DFT results

LaCl₃(101̄0) facet, reaction La(acnac)3* → La vacancy + La(acnac)3(g) (acnac = 4-iminopent-2-en-2-olate) at a top La atom (originally bonded to 8 Cl), 1.96 nm² supercell | r2SCAN+rVV10 (remark: not checked against measurements; a state may be metastable) | desorption energy of the etch product 4.54 eV
clean AlN(0001)-(2×2) with Al adatoms, reaction GaCl3(g) → GaCl2* + Cl* (dissociative adsorption; GaCl2 goes to the Al rest atom and Cl to the Al adatom) at an adatom and the nearest rest atom (bare Al and bare Al), 1.00 nm² supercell | r2SCAN+rVV10 (remark: other bonds change too) | zero-point correction to the reaction energy (from the separated reactants to the product) 0.01 eV